Simulation summary

MoNbS4 [Pm, #6]
functional: optB88-vdW
D(E) averaged from about 0.2 eV below to about 0.2 eV above EF: 0.508 states/eV per atom

Be2CLi2Te [P4mm, #99], under 20 GPa pressure
functional: PBEsol+D3
D(E) averaged from about 0.2 eV below to about 0.2 eV above EF: 0.165 states/eV per atom

SeTi [P63/mmc, #194]
functional: r2SCAN
D(E) averaged from about 0.2 eV below to about 0.2 eV above EF: 0.528 states/eV per atom

TaNbO4 [Cmmm]
functional: r²SCAN+rVV10
D(E) averaged from about 0.2 eV below to about 0.2 eV above EF: 0.476 states/eV per atom

MoAl4 [Immm], at 2 GPa
functional: PBEsol
D(E) averaged from about 0.2 eV below to about 0.2 eV above EF: 0.499 states/eV per atom
spin polarization ratio near the Fermi energy: -7.18 %
maximum site-projected spin moment: 0.332 μB

CoNiPt2 [Pmmm, #47]
functional: AM05
D(E) averaged from about 0.2 eV below to about 0.2 eV above EF: 1.185 states/eV per atom
Fermi-surface average of vF: 3.127 10⁵ m/s
spin polarization ratio near the Fermi energy: -45.73 %
maximum site-projected spin moment: 1.847 μB

BaClPSr [P4/mmm, #123]
functional: PBEsol
D(E) averaged from about 0.2 eV below to about 0.2 eV above EF: 0.131 states/eV per atom
Hill shear modulus: 23.29 GPa
E_Hill: 58.54 GPa
elastic stiffness coefficient c11: 68.34 GPa
elastic stiffness coefficient c12: 36.13 GPa
elastic stiffness coefficient c13: 10.61 GPa

HfTe4W [P3m1, #156], under 6 GPa pressure
functional: rev-vdW-DF2
D(E) averaged from about 0.2 eV below to about 0.2 eV above EF: 0.371 states/eV per atom